Sc6As5Te (C2/m, No. 12) by r2SCAN -> elastic constant (C44) 71.0 GPa, elastic constant (C55) 71.1 GPa, elastic constant (C66) 59.7 GPa, elastic constant (C15) -15.4 GPa, elastic constant (C25) 16.8 GPa, elastic constant (C35) 0.3 GPa
Sr3Pt4As4 (Immm, No. 71) by r2SCAN -> formation energy -0.98 eV per atom
CaLaMnMoO6 (Pc) by r2SCAN+U -> electrons per atom (filled shells, La 5d) 1.2, band centre from the valence band top (filled shells, La 5d) -4.34 eV, electrons per atom (filled shells, La 4f) 0.2, band centre from the valence band top (filled shells, La 4f) -3.26 eV, electrons per atom (filled shells, Mn 3d) 5.1, band centre from the valence band top (filled shells, Mn 3d) -2.77 eV
La2Rh3ZnAs4 (P-4m2) by r2SCAN -> mean Bader basin volume (La) 21.2 Å³, mean Bader basin volume (Rh) 18.9 Å³, mean Bader basin volume (Zn) 13.9 Å³, mean Bader basin volume (As) 19.1 Å³
Mg4PdAg (F-43m) by r2SCAN -> mean Bader basin volume (Mg) 8.0 Å³, mean Bader basin volume (Pd) 42.8 Å³, mean Bader basin volume (Ag) 39.0 Å³
NiFe3Sb2(PO4)6 (R3, No. 146) by r2SCAN+U -> volume 12.7 Å³ per atom
Mg5Pt4Ge (P4/mmm) by r2SCAN -> width of hyperbolic range 0.00 eV, mean interband ε2 from 800 to 2500 nm 36
Np2Sb (P63/mmc) by r2SCAN -> volume 22.0 Å³ per atom
RbUNbO6 (Imma, No. 74) by r2SCAN -> mean Bader charge (Rb) 0.93 e, mean Bader charge (U) 3.04 e, mean Bader charge (Nb) 2.93 e, mean Bader charge (O) -1.15 e
Gd2SnI2 (P-3m1) by r2SCAN+rVV10 -> mean spins with what they induce (Gd) 7 μB
GdDyCu2O2S2 (P4mm, No. 99) by r2SCAN -> formation energy -2.24 eV per atom
GaGeV8S16 (P-4m2) by r2SCAN -> magnetisation 0.13 T
LuPbH (P-6m2) by HSE06 -> calculated band gap with spin-orbit coupling 0.00 eV
ZnRh2O4 (Fd-3m, No. 227) by r2SCAN -> field gradient Vzz (Zn) 0.00 ×10²¹ V/m², field gradient Vzz (Rh) -2.41 ×10²¹ V/m², field gradient's asymmetry (Rh) 0.00, field gradient Vzz (O) 0.85 ×10²¹ V/m², field gradient's asymmetry (O) 0.00, quadrupole coupling size (O) 0.527 MHz
C3H11ClNOP (P-1) by r2SCAN+rVV10 -> electrons per atom (filled shells, O 2p) 5.0, band centre from the valence band top (filled shells, O 2p) -2.00 eV, electrons per atom (filled shells, N 2p) 4.0, band centre from the valence band top (filled shells, N 2p) -6.79 eV, electrons per atom (filled shells, Cl 3p) 5.7, band centre from the valence band top (filled shells, Cl 3p) -0.20 eV
BiCl (C2/m, No. 12) by r2SCAN + spin-orbit coupling -> r2SCAN gap with the coupling 0.07 eV